[r²SCAN] RuZr4 (I4/m, tetragonal), (130) surface plane: surface energy = 1.8 J/m^2
[HSE] PtSO4 (C2/c): calculated bandgap = 3.7 eV